Simulation summary

We ran PET-OMat-S (machine-learned potential) on FeCoB2 (space group I-4m2) and found that its single-crystal elastic constant C44 is 167.5 GPa.
We ran DFT-LDA on AsAl3N4 (space group P-43m) and found that its density ρ is 3.873 g/cc, its mean nearest-neighbour distance is 1.927 Å, its lattice parameter a is 4.495 Å and its average of the 4 shortest interatomic distances from the As site is 2.093 Å.
We ran DFT-LDA on CoCu3Al3 (space group R3m) (-1.2% biaxial strain in the (0001) plane) and found that its computed band gap is 0.00 eV.
We ran PET-OMat-S (machine-learned potential) on HfTi6C7 (space group R-3m) and found that its mean atomic volume is 10.6 A^3/atom.
We ran DFT (PBEsol) on CSi5 (space group I-4m2) (shear strain of +2.25% between the [100] and [001] directions) and found that its D(E) averaged from about 0.2 eV below to about 0.2 eV above EF is 0.067 states/eV per atom, its strain-induced change in total energy is 2.213 meV atom⁻¹ and its shear stress σs is 1.932 GPa.
We ran DFT-LDA on AlNbO4 (space group Cmmm) and found that its wavenumber of the lowest-lying optical phonon at the Brillouin zone centre (negative if imaginary) is 58.44 cm⁻¹, its mean clamped-ion dielectric constant is 5.143 and its directionally averaged long-wavelength refractive index is 2.268.
We ran r2SCAN+rVV10 on Ca3GeS (space group Imma) and found that its mean atomic volume is 28.1 A^3/atom.
When HfZrO4 (space group Pc) ((001) biaxial strain, ε = +0.8%) is calculated with r2SCAN meta-GGA, the lattice parameter a is 5.109 Å, the b-axis lattice constant is 5.084 Å, the c is 5.226 Å, the density ρ is 8.167 g/cc, the mean nearest-neighbour distance is 2.069 Å and the minimum first-shell distance around Zr is 2.044 Å.